DFT results

Q: What does transition-state theory on r2SCAN-D4//PBE0-D3(BJ) give for the gas-phase reaction TeMe2 + NH3 → TeMe(NH2) + CH4 (remark: not checked against measurements; the barrier from the reactants' complex may be much higher)?
A: The log10(k′/s⁻¹), with k′ the pseudo-first-order rate constant at 100 Pa co-reactant and 200 °C is -25.3, the log10(k′/s⁻¹), with k′ the pseudo-first-order rate constant at 100 Pa co-reactant and 300 °C is -20.4 and the log10(k′/s⁻¹), with k′ the pseudo-first-order rate constant at 100 Pa co-reactant and 400 °C is -16.9.

Task: estimate the ωB97M-V/SMD//B3LYP-D4 result for the aqueous cleavage of the Si-O bond of SiF3-OGe(OH)3 (a cluster model of SiGe's oxide) by H3PO4 (3 further explicit waters, etchant at 1 mol/L, associative path) (remark: this method missed its lab check).
Answer: free energy of the adduct INT4 relative to the isolated reactants at 25 °C 26.2 kJ/mol, ΔG(TS5, Si-O breaking) at 25 °C relative to separated reactants 36.8 kJ/mol and ΔG(separated reactants → product complex) at 25 °C 25.4 kJ/mol

Q: What does HSE06-D3(BJ)//r2SCAN+rVV10 give for the reaction O-[C4H12NSi]* + MoO2Cl2 → O-MoOCl2(O[C4H12NSi])* at a full inhibitor layer of bis(dimethylamino)dimethylsilane (bound by SiMe2(NMe2)2 + H* → SiC4H12N* + C2H7N; 2.1 per nm²), less one molecule per cell, on amorphous SiO$_2$ surface with an OH density of 4.1 nm⁻² (1.45 nm² cell) (remark: not checked against measurements; from a constrained structure, not a true saddle; one patch of a glass that a learned potential made; the reference layer relaxed to a lower form; the slab has a lower form)?
A: The transition-state energy referenced to the reactants at infinite separation is 0.98 eV and the activation energy E$_a$ referenced to the adsorbed state is 1.69 eV.

Q: What does r2SCAN with half a core hole give for an O atom (neighbours In at 2.03 Å (which has 6 O), In at 2.04 Å (5 O), In at 2.19 Å (5 O)) in low-density a-InGaZnO$_4$ (ρ = 5.53 g/cm³) (defect-free, quenched sample 4, 1 eV broadening, energy scale calibrated to ZnO's measured peak) (remark: such values missed their lab check; a learned potential made the glass)?
A: The energy of the 5th of 5 peaks in the oxygen K-edge X-ray absorption spectrum is 545.0 eV.

Task: estimate the optB88-vdW//rev-vdW-DF2 result for *AlCl → *Al + *Cl on the mixed Al/Ir-terminated IrAl(110) surface (remark: the same calculation in rev-vdW-DF2 missed its lab check).
Answer: activation barrier relative to the adsorbed reactant 1.17 eV and apparent activation barrier, referenced to the gas-phase reactant -2.08 eV

Task: estimate the DD-RSH-CAM result for $\mathrm{C_{i}}$ in α-As$_2$Se$_3$ (remark: a lower state may be missing; this method missed its lab check on levels).
Answer: zero-phonon line energy E$_{ZPL}$ for capture of a hole by the defect with charge -1 1.26 eV, relaxation energy E$_{rel}$ (hole capture, initial charge -1) 0.34 eV, emission peak energy for radiative hole capture in charge state -1 0.92 eV and luminescence band width at 300 K for capture of a hole by the defect with charge -1 0.34 eV

Q: What does LAK + Landauer transport give for the Σ5 (001) twist grain boundary in L12 Al3Sc (remark: the same calculation in r2SCAN missed its lab check on pure metals' clean boundaries)?
A: The specific resistance is 1.83 fΩ m², the mean reflection coefficient for electrons is 51.4 % and the ballistic Landauer conductance per unit area is 0.2814 ×10¹⁵ S/m².

Task: estimate the HSE06 ΔSCF on r2SCAN geometries result for $\mathrm{O_{i}}$ in bixbyite In$_2$O$_3$ (Ia-3) (charge -2, atom: In with 7 O at 2.14 to 2.38 Å, 2.1 Å from the defect) (remark: such values missed their lab check, which had only other elements).
Answer: ΔE$_B$(In 3d) relative to the same site in the perfect lattice -1.02 eV and In 3d XPS chemical shift vs. the mean of all indium sites in the defect-free crystal -1.01 eV

Task: estimate the RPBE on r2SCAN geometries result for Re_W in a-WN (mean over sites) (remark: not checked against measurements; a learned potential made the glass; some hops don't start from their lowest state; sites were chosen for an easy hop of the host's atom).
Answer: solute–vacancy binding energy for an adjacent W vacancy (positive = attraction) 0.01 eV, hopping barrier to a neighbouring vacant W site 1.22 eV and difference in vacancy-mediated diffusion activation energy from W self-diffusion, taken as barrier difference less vacancy binding energy -0.01 eV

Task: estimate the B3LYP-D4/C-PCM result for the intermediate in the aqueous cleavage of the Si-H bond of SiH(SiH3)2-H (a cluster model of silicon) by water (3 further explicit waters, in pure water, associative path; at this point: adduct).
Answer: Si–H(leaving group) distance 1.495 Å, new Si–O bond length 1.972 Å and ∠(new ligand–central atom–leaving group) 84 °

Q: What does DFT-r2SCAN give for an O atom (of a hydroxyl; neighbours Ga at 1.85 Å (which has 4 O), Zn at 1.95 Å (4 O); H at 1.008 Å; 1.01 Å from the defect) at interstitial H (charge -1; as a hydroxyl; nearest metals Zn at 2.4 Å, Ga at 2.5 Å, Zn at 2.6 Å, Ga at 2.7 Å and Zn at 2.7 Å) in amorphous In-Ga-Zn-O (In:Ga:Zn = 1:2:1) (remark: such values missed their lab check; a learned potential made the glass; it may ionize in a larger cell; metals trap two of the electrons, and in HSE06 such forms are almost never as stable as charge +1)?
A: The ¹⁷O NMR quadrupolar coupling parameter C_Q is 5.42 MHz and the η (EFG) is 0.60.

Task: estimate the LAK ΔSCF on r2SCAN geometries result for an In atom (neighbours O at 2.05, 2.09, 2.16, 2.22 and 2.23 Å; nearest metal In at 3.29 Å; 1.92 Å from the defect) at an O vacancy (charge +2; the missing O was bonded to 3 In; nearest metals In at 1.9 Å, In at 2.3 Å, In at 2.4 Å, In at 3.1 Å and Ga at 3.2 Å) in amorphous In-Ga-O with In:Ga = 1:1 (remark: not checked against measurements; a learned potential made the glass; without the cell's charged background, about 0.2 eV higher per unit of positive charge).
Answer: core-electron binding energy shift ΔCEBE of In 3d from the In mean in the defect-free film 0.18 eV

Task: estimate the r2SCAN+rVV10 result for the etch step F2(g) → F (on a further Si) + F (on its neighbour Si and the site's own Si), with the surface's Si-Si (the named bond) parted (the first reaction of F2 near the Si-Si back bond of (*Si)2(*SiF)SiF) on mono-F-terminated Si(100)-(2×1) (one F bonded to each dimer atom) (1.18 nm² cell).
Answer: zero-point energy correction to the pre-reaction adsorption energy 0.01 eV and difference in zero-point vibrational energy between the product and the separated reactants 0.06 eV

Q: What does CCSD(T)//ωB97X-D3(BJ) give for the gas-phase dissociative electron attachment e⁻ + SeO2(OH) → SeO2⁻ + OH (remark: not checked against measurements)?
A: The thermochemical threshold at 0 K is -0.86 eV.

Task: estimate the scalar-relativistic ωB97M-V result for an isolated pair of neutral Y and Sn atoms (lowest electronic state found, head-on collision, by centre-of-mass energy) (remark: not checked against measurements).
Answer: distance of closest approach at 1 eV 2.185 Å, distance of closest approach at 3 eV 2.041 Å, distance of closest approach at 10 eV 1.799 Å, distance of closest approach at 30 eV 1.531 Å, distance of closest approach at 100 eV 1.215 Å and distance of closest approach at 300 eV 0.942 Å

Q: What does r2SCAN+rVV10 give for La- and Nb-codoped o-ZrO$_2$ (Pca2₁), La at 6.25% and Nb at 6.25% of the cation sublattice (stress-free, one quasi-random Zr28La2Nb2O64 cell, uniform polarization reversal with oxygen crossing the cation planes, through Pbcm)?
A: The volume per cation site at the transition state is 33.73 Å³ and the calculated E$_g$ (at the transition state) is 3.64 eV.

Q: What does PBE0-D3(BJ)//ωB97X-D3(BJ) give for CFBr$_3$ → CBr$_3$ + F (gas phase) (remark: not checked against measurements)?
A: The 0 K bond dissociation energy is 4.27 eV.

Q: What does transition-state theory on r2SCAN+rVV10 give for bis(ethylcyclopentadienyl)ruthenium adsorbed on a full inhibitor layer of 1-hexyne (bound by BuCCH → C6H9* + ½ H2; 5.6 per nm²), less one molecule per cell, on bare (100) face of TiN (1.78 nm² cell, gas at 10 Pa) (remark: not checked against measurements; its electronic state is in doubt; with estimated vibrations)?
A: The log10 of the equilibrium fractional coverage of the molecular (non-dissociated) precursor state at 250 °C, ignoring its reactions is -8.4.

Task: estimate the ωB97M-V//ωB97X-D3(BJ) result for the CClBr$_2$⁻ + H dissociation channel of electron attachment to an isolated CHClBr$_2$ molecule (remark: not checked against measurements).
Answer: thermochemical threshold at 0 K 1.77 eV

Task: estimate the r2SCAN on r2SCAN+rVV10 geometries result for a surface O atom (bonded to 3 Ti; 1.9 Å below the surface's top heavy atom; one of 9 alike) of fluorinated anatase TiO2(001), with 4.7 terminal F per nm² (remark: the real surface's full reconstruction is left out).
Answer: O Bader charge (ground state) -1.19 e, O Bader charge (core-hole state, incl. hole charge) -0.76 e and max–min spread in initial-state O 1s chemical shifts among like atoms 0.15 eV

Q: What does DFT-r2SCAN give for SrCdGe (Pnma) (axes b < a < c)?
A: The lattice parameter a is 7.848 Å, the b lattice parameter is 4.647 Å and the c-axis lattice parameter is 8.430 Å.

Task: estimate the r2SCAN+rVV10 result for Y/Nb co-substituted ZrO$_2$ (monoclinic, P21/c) with cation fractions of 6.25% and 6.25%, respectively (stress-free, one quasi-random Zr28Y2Nb2O64 cell).
Answer: β angle 99.0 ° and V per cation 35.12 Å³

Task: estimate the LDA on r2SCAN+rVV10 geometries result for an unsupported (110) nanosheet comprising 4 cationic layers of orthorhombic Pbcn-ZrO$_2$ (indexed on a 5.0 × 5.6 × 5.2 Å cell, with 2 H2O taken up on each face per 39 Å² cell) (remark: not checked against measurements; the Pbcn crystal isn't quite a minimum; it may have no barrier to the lower form; sensitive to the arrangement of H; only metastable).
Answer: vacuum-level difference ΔE$_{vac}$ between the two sides (absolute value) 0.00 eV

Task: estimate the r2SCAN+rVV10 result for Sc-doped wurtzite GaN with Sc on 50% of cation sites ((0001) film at +3% biaxial strain, one quasi-random Ga24Sc24N48 cell).
Answer: V per cation 25.31 Å³, axial ratio 1.382, ⟨u⟩ 0.4293 and mean in-plane stress (tensile positive) 4.9 GPa